Formula & Space group & System & Theory & Remark & Substitution energy [eV] \\
\hline
C54 titanium disilicide & - & In atom occupying a Si lattice site, biaxial ε∥ = +2.4% on (001), doping level 1/24 & DFT (r2SCAN) & doubtful: it includes the strain energy of another functional's geometry & 1.33 \\
SnSi4C5 & P3m1 & In substituting for Sn, 1 in 4 & PET-OMat-S (machine-learned potential) & - & 0.82 \\
TaMo3S6Te2 & P-6m2 & Bi atom occupying a Te lattice site, substituted fraction x = 1/6 & PBE+D3(BJ) & - & 0.85 \\
Hf3SSe5 & P3m1 & Ti atom occupying a Hf lattice site (site 1 of 3), substituted fraction x = 1/12 & DFT (r2SCAN) & doubtful: it includes the strain energy of another functional's geometry & 1.12 \\